Simulation summary

ZrTiCuZn [Pma2]
functional: r2SCAN
Zr 4d partial density of states at the Fermi level per eV per Zr atom: 0.99
Ti 3d partial density of states at the Fermi level per eV per Ti atom: 0.94
Cu 3d partial density of states at the Fermi level per eV per Cu atom: 0.14
Zn 3d partial density of states at the Fermi level per eV per Zn atom: 0.016

Zr<sub>2</sub>RhAl<sub>3</sub> [P6<sub>3</sub>/mmc, no. 194]
functional: r2SCAN
Zr 4d partial density of states at the Fermi level per eV per Zr atom: 1.03
Rh 4d partial density of states at the Fermi level per eV per Rh atom: 0.64
Al 3p partial density of states at the Fermi level per eV per Al atom: 0.19

ZrNb<sub>2</sub> [I4/mmm, no. 139]
functional: r2SCAN
Zr 4d partial density of states at the Fermi level per eV per Zr atom: 1.24
Nb 4d partial density of states at the Fermi level per eV per Nb atom: 1.15

YPdAl<sub>3</sub> [Pnma, no. 62]
functional: r2SCAN
Y 4d partial density of states at the Fermi level per eV per Y atom: 0.71
Pd 4d partial density of states at the Fermi level per eV per Pd atom: 0.14
Al 3p partial density of states at the Fermi level per eV per Al atom: 0.25

Zr<sub>3</sub>Cu<sub>2</sub>Zn<sub>9</sub> [Immm, no. 71]
functional: r2SCAN
Zr 4d partial density of states at the Fermi level per eV per Zr atom: 1.08
Cu 3d partial density of states at the Fermi level per eV per Cu atom: 0.086
Zn 3d partial density of states at the Fermi level per eV per Zn atom: 0.012

Zr<sub>2</sub>Co<sub>2</sub>Ga [C2/c, no. 15]
functional: r2SCAN
Zr 4d partial density of states at the Fermi level per eV per Zr atom: 0.70
Co 3d partial density of states at the Fermi level per eV per Co atom: 0.38
Ga 4s partial density of states at the Fermi level per eV per Ga atom: 0.029
Ga 4p partial density of states at the Fermi level per eV per Ga atom: 0.25

SrMg2Sn2 [P21/m]
functional: r2SCAN
Sr 4d partial density of states at the Fermi level per eV per Sr atom: 0.084
Sn 5s partial density of states at the Fermi level per eV per Sn atom: 0.017
Sn 5p partial density of states at the Fermi level per eV per Sn atom: 0.24

CrB<sub>2</sub> [P6<sub>3</sub>/mmc, no. 194]
functional: r2SCAN
Cr 3d partial density of states at the Fermi level per eV per Cr atom: 0.79
B 2p partial density of states at the Fermi level per eV per B atom: 0.039